Simulation summary

formula & space group & case & theory & result \\
\hline
cubic perovskite PbSnO3 & Pm-3m & - & PBEsol & G$_{H}$ 87.47 GPa; modulus of elasticity (Hill average) 223.0 GPa; C$_{11}$ 296.8 GPa; C$_{12}$ 98.74 GPa; C$_{44}$ 80.51 GPa \\
WSeTe & - & two-dimensional (2D) nanosheet, +0.5% uniaxial strain along the shortest lattice vector & PBEsol & transverse in-plane strain ε$_{trans}$ -0.086 % \\